Calculated properties

Task: estimate the r2SCAN+rVV10 result for InHfBr3F2 (Cm).
Answer: theoretical Kane energy of the transition across the least direct gap 0.06 eV

Q: What does PBEsol, harmonic give for Zr2Cu (I4/mcm)?
A: The lowest optical phonon at Γ (negative if imaginary) by PBEsol is 34 cm⁻¹, the highest phonon at Γ without the LO shift by PBEsol is 252 cm⁻¹, the lowest phonon among the waves that double the cell (negative if imaginary) by PBEsol is 41 cm⁻¹, the most imaginary phonon (negative, or 0 if there is none) by PBEsol is 0 cm⁻¹, the top of the phonon spectrum by PBEsol is 252 cm⁻¹ and the mean phonon frequency by PBEsol is 138 cm⁻¹.

Q: What does GGA-PBEsol give for Nb2MoOs (Fm-3m)?
A: The phonon-limited resistivity at 300 K along the best direction is 10.14 μΩ cm, the ratio of the highest to the lowest resistivity by direction is 1.00, the phonon-limited resistivity at 77 K by Ziman's formula is 1.13 μΩ cm, the rise of the phonon-limited resistivity with temperature at 300 K is 0.38 % per K, the Drude lifetime of the electrons at 300 K is 20.3 fs and the plasma energy in PBEsol is 4.88 eV.

Q: What does PBEsol, quasi-harmonic to first order give for SrTiN2 (P4/nmm)?
A: The mean linear thermal expansion at 300 K by PBEsol is 7.9 10⁻⁶/K, the mean linear thermal expansion from 300 to 1000 K by PBEsol is 9.1 10⁻⁶/K and the mean Grüneisen parameter at 300 K by PBEsol is 1.32.